compound  space group  system  functional  remark  formation enthalpy [eV/atom]
Ba8AgAs5  I-4  -  DFT-PBEsol  -  -1.02
PbHg3Se4  I-42m  -  DFT-r2SCAN  -  -0.27
Ca₂PbI₆  P3̄1m  sheet, 1 monolayer  DFT (LDA)  doubtful: it includes the strain energy of another functional's geometry  -1.59
Ba2Bi5As  Cm  -  DFT-PBEsol  -  -0.49
HfZr5Cu10  I4/mmm  -  DFT-PBEsol  -  -0.13
CsBrCl₂  P6₃/mmc  -  DFT-HSE06  -  -1.14
Ru₄Co₉Cu  P3m1  -  DFT (LDA)  doubtful: it includes the strain energy of another functional's geometry  0.15
Ag2RhBr6  P-31m  sheet, 1 layer  HSE06+D3(BJ)  doubtful: it includes the strain energy of another functional's geometry  -0.48
TiBi  P2₁3  -  DFT-HSE06  -  -0.18
Ca2ZrSnN4  P2/m  -  revTPSS  doubtful: it includes the strain energy of another functional's geometry  -1.05
CdZn4S3Se2  I-4m2  -  vdW-DF2  doubtful: it includes the strain energy of another functional's geometry  -0.78
V2Mo3  R-3m  -  r2SCAN-L  doubtful: it includes the strain energy of another functional's geometry  -0.13
Sc₈CoAu₅Cu₂  I4/mmm  -  DFT-PBEsol  -  -0.61
LaAlTa2O8  Cm  -  DFT-PBEsol  -  -3.04
Sr₃CoC₃P₂N  Pm  -  SevenNet-l3i5 (machine-learned potential)  -  -0.40
HfZr₄Zn₅  P4/mmm  -  r2SCAN+SOC  doubtful: it includes the strain energy of another functional's geometry  -0.31
TaPd₉InGa  I4/mmm  -  BEEF-vdW  doubtful: it includes the strain energy of another functional's geometry  -0.44
MnRu5Al10  I4mm  -  DFT-r2SCAN  doubtful: it includes the strain energy of another functional's geometry  -0.67
ScZr8  P6/mmm  -  DFT-r2SCAN  -  -0.04
Ca3InO  Pm-3m  -  r2SCAN+D3(BJ)  -  -1.62
Ba₄IrRh₃Sb₄F₄  I4̄2m  -  PET-MAD-S 1.6 (machine-learned potential)  -  -2.06
Fe6CoNi3  P4mm  -  SevenNet-l3i5 (machine-learned potential)  -  -0.06
ZnSnSbBi  R3m  -  DFT-PBEsol  -  0.08
CrZrTaC₃  Imm2  -  rVV10  doubtful: it includes the strain energy of another functional's geometry  -0.35